Calculated properties

[DFT (r2SCAN)] orthorhombic Pd₂Ta [Immm], (010) slab, 5.8 Å film: surface energy = 2.66 J/m2